First-principles data

HSE06 run on Sn₂Pb₃CdS₆ (space group Pm, no. 6) finished: energy of mixing from Pb2SnS3 and Cd2SnS3 in the Pmmn structure = 1.737 meV/atom
HSE06 run on wurtzite beryllium monoxide (space group P6₃mc, no. 186), under uniaxial strain of +1% in the [11̄00] direction finished: calculated smallest direct gap = 9.498 eV [experiment: unstrained BeO (P63mc): band gap = 10.5 eV]